LDA gives La,Al-codoped polar orthorhombic (Pca2_1) Hf0.5Zr0.5O2 with La on 3.12% and Al on 3.12% of the cation sites and compensating vacancies on 1.56% of the O sites (zero external stress, one special quasi-random Hf15Zr15LaAlO63 cell, domain-wall-free switching with interchange of the spacer and polar layers) (remark: not checked against measurements) an energy offset of the reversed-polarization state from the starting state, without dopant migration of 19.1 meV per formula unit and a ½ΔP on switching, c-axis component of 50.3 μC/cm².

r2SCAN+rVV10 predicts that o-HfO2 (Pca2₁, polar) with 1.56% of O sites vacant and uncompensated ((001) film at +2% biaxial strain, Hf32O63 cell, uniform polarization reversal with the polar and spacer layers swapping roles) (remark: not checked against measurements) has an energy offset of the reversed-polarization state from the starting state, without dopant migration of 10.1 meV per formula unit and a ½ΔP on switching, c-axis component of 47.3 μC/cm².

LDA predicts that polar Pca2₁ ZrO2 containing Mg on 3.12% of cation sites together with compensating O-site vacancies on 1.56% of O sites (Zr31MgO63 SQS (one configuration), (001) film strained biaxially by +1%, collective polarization reversal with role reversal of polar and spacer layers) (remark: not checked against measurements) has an energy offset of the reversed-polarization state from the starting state, without dopant migration of 17.6 meV per formula unit and a ½ΔP on switching, c-axis component of 49.4 μC/cm².

LDA predicts that polar Pca2₁ Hf0.5Zr0.5O2 containing Y on 6.25% of cation sites together with compensating O-site vacancies on 1.56% of O sites ((001)-oriented film at -2% epitaxial strain, biaxial, one Hf15Zr15Y2O63 special quasirandom structure, uniform switching through the Pbcm phase, oxygen ions passing through the cation planes) (remark: not checked against measurements) has an energy offset of the reversed-polarization state from the starting state, without dopant migration of 2.4 meV per formula unit and a ½ΔP on switching, c-axis component of 67.0 μC/cm².